compound & system & method & remark & shortest edge of the pseudocubic cell [Å] & middle edge of the pseudocubic cell [Å] & longest edge of the pseudocubic cell [Å] \\
\hline
Hf0.5Zr0.5O2 in the tetragonal P42/nmc phase with 12.5% silicon substitution on the cation sublattice & stress-free, one quasi-random Hf14Zr14Si4O64 cell & r2SCAN & not checked against measurements; the tetragonal cell is distorted, and is tetragonal only on average & 5.018 & 5.057 & 5.264 \\
(In, Nb) co-doped monoclinic Hf0.5Zr0.5O2 (P21/c) with 12.5% In and 12.5% Nb on the cation sites & stress-free, one quasi-random Hf12Zr12In4Nb4O64 cell & r2SCAN+rVV10 & not checked against measurements & 5.098 & 5.198 & 5.267 \\
monoclinic Hf0.5Zr0.5O2, space group P21/c, with Te substituted on 12.5% of the cation sublattice & stress-free, one quasi-random Hf14Zr14Te4O64 cell & r2SCAN & not checked against measurements & 5.179 & 5.204 & 5.382 \\
yttrium and niobium co-doped tetragonal-phase HfO2 (P42/nmc), at 6.25% and 6.25% of cation sites, respectively & stress-free, one quasi-random Hf28Y2Nb2O64 cell & r2SCAN+rVV10 & not checked against measurements & 5.065 & 5.077 & 5.185 \\
polar orthorhombic (Pca21) ZrO2 with Ge on 6.25% of the cation sites & clamped to the polar phase's (001) plane at -2% biaxial strain, in its own lowest orientation, one quasi-random Zr30Ge2O64 cell & r2SCAN+rVV10 & not checked against measurements & 4.941 & 5.190 & 5.304 \\
monoclinic (P21/c) ZrO2 with Gd on 6.25% of the cation sites and Nb on 6.25% of the cation sites & stress-free, one quasi-random Zr28Gd2Nb2O64 cell & r2SCAN+rVV10 & not checked against measurements & 5.135 & 5.247 & 5.292 \\
antipolar orthorhombic (Pbca) ZrO2 doped with 3.12 cat.% Sr, charge-compensated by oxygen vacancies on 1.56% of the O sites & clamped to the polar phase's (001) plane at -3% biaxial strain, in its own lowest orientation, one quasi-random Zr31SrO63 cell & r2SCAN+rVV10 & not checked against measurements & 4.914 & 5.123 & 5.321 \\
P42/nmc tetragonal HfO2:(Y,F), Y on 12.5% of cation sites, F on 6.25% of anion sites & stress-free, one quasi-random Hf28Y4O60F4 cell & r2SCAN+rVV10 & not checked against measurements; the tetragonal cell is distorted, and is tetragonal only on average & 5.096 & 5.100 & 5.218 \\
tetragonal (P42/nmc) HfO2 with Ce on 12.5% of the cation sites, with the dopants filling adjacent cation planes in turn, normal to the polar phase's c axis & stress-free, Hf28Ce4O64 cell & r2SCAN & the tetragonal cell is distorted, and is tetragonal only on average & 5.135 & 5.149 & 5.176 \\
scandium and niobium co-doped tetragonal-phase HfO2 (P42/nmc), at 12.5% and 12.5% of cation sites, respectively & stress-free, one quasi-random Hf24Sc4Nb4O64 cell & LDA & not checked against measurements & 4.994 & 5.002 & 5.106 \\
monoclinic Hf0.5Zr0.5O2, space group P21/c, with Ti substituted on 12.5% of the cation sublattice & clamped to the polar phase's (111) plane at 0% biaxial strain, in its own lowest orientation, one quasi-random Hf14Zr14Ti4O64 cell & r2SCAN & not checked against measurements; the monoclinic phase is strongly distorted & 5.054 & 5.153 & 5.398 \\
Be-doped monoclinic HfO2 (P21/c) with Be on 3.12% of cation sites and charge-compensating vacancies on 1.56% of O sites & stress-free, one quasi-random Hf31BeO63 cell & HSE06 & not checked against measurements & 5.117 & 5.169 & 5.303 \\
antipolar orthorhombic (Pbca) ZrO2 with Ge on 12.5% of the cation sites, with the dopants filling adjacent cation planes in turn, normal to the polar phase's a axis & stress-free, Zr28Ge4O64 cell & LDA & not checked against measurements & 4.981 & 5.016 & 5.153 \\
monoclinic (P21/c) HfO2 with Mg on 3.12% of the cation sites and compensating vacancies on 1.56% of the O sites & clamped to the polar phase's (001) plane at 0% biaxial strain, in its own lowest orientation, one quasi-random Hf31MgO63 cell & r2SCAN+rVV10 & not checked against measurements & 5.015 & 5.223 & 5.249 \\
t-HfO2:Y (P42/nmc) with 6.25% Y on the cation sublattice and 1.56% charge-compensating V_O on the O sublattice & clamped to the polar phase's (111) plane at +1% biaxial strain, in its own lowest orientation, one quasi-random Hf30Y2O63 cell & r2SCAN+rVV10 & not checked against measurements; the tetragonal cell is distorted, and is tetragonal only on average & 5.082 & 5.091 & 5.180 \\
t-phase (P42/nmc) Hf0.5Zr0.5O2 with Si dopants on 6.25% of cation sites and non-charge-compensating vacancies on 3.12% of O sites & stress-free, one quasi-random Hf15Zr15Si2O62 cell & r2SCAN+rVV10 & not checked against measurements; the tetragonal cell is distorted, and is tetragonal only on average & 5.049 & 5.059 & 5.183 \\
t-Hf0.5Zr0.5O2 (P42/nmc) & clamped to the polar phase's (111) plane at +1% biaxial strain, in its own lowest orientation, one quasi-random Hf16Zr16O64 cell & r2SCAN & not checked against measurements & 5.088 & 5.089 & 5.233 \\
t-ZrO2:Sr (P42/nmc) with 6.25% Sr on the cation sublattice and 3.12% charge-compensating V_O on the O sublattice & clamped to the polar phase's (111) plane at +2% biaxial strain, in its own lowest orientation, one quasi-random Zr30Sr2O62 cell & r2SCAN & not checked against measurements; the tetragonal cell is distorted, and is tetragonal only on average & 5.155 & 5.176 & 5.277 \\
indium and niobium co-doped HfO2, antipolar orthorhombic phase (Pbca), at 3.12% and 3.12% of cation sites, respectively & stress-free, one quasi-random Hf30InNbO64 cell & r2SCAN & not checked against measurements & 5.005 & 5.063 & 5.228 \\
monoclinic (P21/c) Hf0.5Zr0.5O2 with Zn on 9.38% of the cation sites and compensating vacancies on 4.69% of the O sites & stress-free, one quasi-random Zr15Hf14Zn3O61 cell & LDA & not checked against measurements & 5.091 & 5.113 & 5.245 \\
HfO2 in the antipolar Pbca structure with a cation-site Sn doping level of 3.12% & stress-free, one quasi-random Hf31SnO64 cell & r2SCAN & not checked against measurements & 5.006 & 5.062 & 5.228 \\
antipolar orthorhombic (Pbca) Hf0.5Zr0.5O2 doped with 6.25 cat.% Sc, charge-compensated by oxygen vacancies on 1.56% of the O sites & clamped to the polar phase's (111) plane at -2% biaxial strain, in its own lowest orientation, one quasi-random Hf15Zr15Sc2O63 cell & LDA & not checked against measurements & 4.942 & 4.992 & 5.143 \\
antipolar orthorhombic (Pbca) ZrO2 with Ce on 6.25% of the cation sites & clamped to the polar phase's (001) plane at +1% biaxial strain, in its own lowest orientation, one quasi-random Zr30Ce2O64 cell & r2SCAN+rVV10 & not checked against measurements & 5.021 & 5.139 & 5.341 \\
calcium-doped monoclinic Hf0.5Zr0.5O2, S.G. P21/c, 3.12% cation-site doping, O-site vacancies 1.56% compensating and 3.12% uncompensated & stress-free, one quasi-random Zr16Hf15CaO61 cell & HSE06 & not checked against measurements & 5.138 & 5.183 & 5.317 \\
t-ZrO2:La (P42/nmc) with 12.5% La on the cation sublattice and 3.12% charge-compensating V_O on the O sublattice & clamped to the polar phase's (001) plane at +2% biaxial strain, in its own lowest orientation, one quasi-random Zr28La4O62 cell & PBEsol & not checked against measurements; the tetragonal cell is distorted, and is tetragonal only on average & 5.091 & 5.230 & 5.362 \\
P42/nmc tetragonal HfO2:(Sc,F), Sc on 3.12% of cation sites, F on 1.56% of anion sites & stress-free, one quasi-random Hf31ScO63F cell & r2SCAN & not checked against measurements; the tetragonal cell has distorted in this method & 5.067 & 5.091 & 5.209 \\
t-HfO2:Er (P42/nmc) with 6.25% Er on the cation sublattice and 1.56% charge-compensating V_O on the O sublattice & clamped to the polar phase's (111) plane at 0% biaxial strain, in its own lowest orientation, one quasi-random Hf30Er2O63 cell & PBEsol & not checked against measurements; the tetragonal cell is distorted, and is tetragonal only on average & 5.075 & 5.085 & 5.154 \\
P21/c HfO2 co-doped with 6.25% Gd and 3.12% Si on the cation sublattice, charge-compensated by vacancies on 1.56% of O sites & stress-free, one quasi-random Hf29Gd2SiO63 cell & r2SCAN+rVV10 & not checked against measurements & 5.121 & 5.184 & 5.307 \\
scandium and niobium co-doped tetragonal-phase ZrO2 (P42/nmc), at 3.12% and 3.12% of cation sites, respectively & stress-free, one quasi-random Zr30ScNbO64 cell & r2SCAN & not checked against measurements & 5.088 & 5.089 & 5.225 \\
antipolar orthorhombic (Pbca) Hf0.5Zr0.5O2 with In on 12.5% of the cation sites and compensating vacancies on 3.12% of the O sites & stress-free, one quasi-random Hf14Zr14In4O62 cell & r2SCAN & not checked against measurements & 5.064 & 5.085 & 5.248 \\
monoclinic (P21/c) ZrO2 with Mg on 3.12% of the cation sites and Mo on 3.12% of the cation sites & stress-free, one quasi-random Zr30MgMoO64 cell & r2SCAN & not checked against measurements & 5.144 & 5.209 & 5.328 \\
t-Hf0.5Zr0.5O2:Ba (P42/nmc) with 3.12% Ba on the cation sublattice and 1.56% charge-compensating V_O on the O sublattice & clamped to the polar phase's (001) plane at +2% biaxial strain, in its own lowest orientation, one quasi-random Zr16Hf15BaO63 cell & PBEsol & not checked against measurements; the tetragonal cell is distorted, and is tetragonal only on average & 5.077 & 5.138 & 5.368 \\